DFT results

GGA-PBEsol run on stishovite (SiO₂) (space group P4₂/mnm) finished: formation energy = -2.81 eV per atom; vs experiment: formation enthalpy -874.4 kJ/mol (stishovite, 298 K)
GGA-PBE run on cubic NiRuHf₂(1 1 0) (space group Fm3̄m), 9.1 Å thick film finished: work function = 4.01 eV
DFT-LDA run on Al₂Ti, (010) surface slab, thickness ~12 Å, Co replacing the outermost Al atoms finished: magnetic moment = 0.00 μB per atom
GGA-PBEsol run on Pt2Mo-type Ni₂V(1 0 0), 3.7 Å thick film finished: work function = 4.60 eV